First-principles data

When Rb3W [Fm-3m] is calculated with DFT (r2SCAN) (remark: doubtful: it includes the strain energy of another functional's geometry), the mixing energy relative to Rb and W in the Im-3m structure is 2078 meV atom⁻¹.